PBEsol predicts that neutral antisite W on the Cu sublattice in W-Co-Pt-Cu compound W2CoPt4Cu in P4/mmm (32-atom cell) has a density of states within about 0.4 eV of the Fermi level of 1.105 states/eV per atom, a net spin moment of the cell of 0.000 μB and a largest spin moment on one atom of 1.196 μB.

WC gives the (11-20) surface of Ni-Ag-Cu compound NiAgCu5 in R3m (6.5 Å film) (remark: doubtful: it includes the strain energy of another functional's geometry) a surface energy of 2.01 J/m2.

HSE06 gives the (100) surface of YBiV2O8 in I-4m2 (10.8 Å film) an ionization energy of 8.05 eV.

PBEsol predicts that the (10-11) surface of Sc-Ir-Rh compound Sc4Ir2Rh in R-3m (7.6 Å film) has a density of states within about 0.2 eV of the Fermi level of 0.716 states/eV per atom.

HSE06 predicts that the (100) surface of Sc3Rh in Pnma (9.8 Å film) has a work function of 3.16 eV.

r2SCAN+SOC predicts that a neutral Ta vacancy in PtTaS2Se2 in P3m1 (24-atom cell, from the pure elements) (remark: doubtful: it includes the strain energy of another functional's geometry) has a formation energy of 3.36 eV.

HSE06 gives the strontium iridium arsenide SrIr2As2 in I4/mmm a density of states within about 0.4 eV of the Fermi level of 0.322 states/eV per atom.

HSE06+D3 gives a free-standing 2D crystal of Sb2SSe2 in R-3m (2 layers) an electron affinity of 4.80 eV.

SevenNet-0 (machine-learned potential) predicts that Ta substituting for Hf in HfTiGe in P31m (1 in 9) has a substitution energy of 0.57 eV.

BEEF-vdW predicts that the (11-20) surface of potassium zinc phosphide KZnP in P63/mmc (8.1 Å film) has a computed smallest direct gap of 1.238 eV.

HISS predicts that Ni2Co2GeSi3 in Fmm2 has a computed band gap of 0.00 eV.

HSE06 gives neutral antisite Mo on the vanadium sublattice (8-fold site) in V-Mo-Ir compound V6Mo5Ir in Immm (24-atom cell, from the pure elements) (remark: doubtful: it includes the strain energy of another functional's geometry) a formation energy of 0.39 eV.

HSE12+SOC predicts that the (100) surface of Rb2MgClBr3 in Immm (12.5 Å film) (remark: doubtful: it includes the strain energy of another functional's geometry) has a surface energy of 0.18 J/m2.

PBEsol predicts that the (001) surface of MnFe3Ni2 in C2/m (15.6 Å film) (remark: doubtful) has a computed band gap of 0.00 eV.

HSE06 gives SrInClBr2 in P21/m a mean electron effective mass of 0.88 m_e.

PET-MAD-S 1.6 (machine-learned potential) gives the (001) surface of IrPTe in Pbca (12.2 Å film) a surface energy of 0.74 J/m2.

TM gives the (001) surface of Nb-Ga compound NbGa in I41/amd (4.9 Å film) (remark: doubtful: it includes the strain energy of another functional's geometry) a surface energy of 2.04 J/m2.

r²SCAN gives Co incorporated on the Ti sublattice in zirconium titanium telluride ZrTiTe4 in P2/m (1 in 4) a density of states within about 0.4 eV of the Fermi level of 0.334 states/eV per atom.

PBEsol+DMFT predicts that Ni incorporated on the Cr sublattice in sodium chromium selenide NaCrSe2 in P-3m1 (1 in 9) has a largest lasting moment of a d shell in the paramagnet of 3.233 μB and a largest instantaneous moment of a d shell of 3.431 μB.

r2SCAN+D3(BJ)-ATM predicts that the (110) surface of Ir-Rh compound IrRh4 in I4/m (8.5 Å film) has a surface energy of 3.07 J/m2.

LDA gives the (10-10) surface of Y3RhPd2Sn3 in P-62m (19.5 Å film) a density of states within about 0.2 eV of the Fermi level of 0.530 states/eV per atom.

EV93 gives NpSeO5 in P21/m a net magnetic moment of 0.14 μB/atom.

r²SCAN predicts that W incorporated on the As sublattice in Cu3AsS2Se2 in Fmm2 (1 in 4) has a density of states within about 0.4 eV of the Fermi level of 0.247 states/eV per atom.

r²SCAN predicts that the (11-20) surface of strontium copper phosphide SrCuP in P-6m2 (14.1 Å film) has a surface energy of 0.98 J/m2.

EAM (force field) predicts that Au2CuAg5 in I4/mmm has a transverse speed of sound in a polycrystal of 1.744 km/s and an elastic Debye temperature of 230.7 K.

PBEsol predicts that a neutral Pt vacancy in Zr2FePtSb2 in I-42d (24-atom cell, from the pure elements) has a formation energy of 2.44 eV.

r²SCAN predicts that the Mg-Pd compound Mg2Pd in I41/amd has a density of states within about 0.4 eV of the Fermi level of 0.373 states/eV per atom.

MS-B86bl gives Ta incorporated on the Ca sublattice in Ca-Cu-Zn compound CaCu2Zn3 in P6/mmm (1 in 6) a density of states within about 0.4 eV of the Fermi level of 0.411 states/eV per atom.

r²SCAN predicts that the lithium lead oxide Li2PbO3 in C2/c has a formation energy of -1.59 eV/atom.

DD-PBE0+SOC gives PbCd5S2Se4 in Cm a computed widest gap near the Fermi level of 1.524 eV and a computed gap between filled and empty levels of 1.524 eV.

N12 predicts that a neutral Mg interstitial in Mg-Ag-Zn compound MgAg5Zn in P4/mmm (28-atom cell, from the pure elements) has a formation energy of -0.89 eV.

PBEsol gives Cd incorporated on the W sublattice (6-fold site) in alpha-W2La2O9 (1 in 4) (remark: doubtful) a computed widest gap near the Fermi level of 2.298 eV.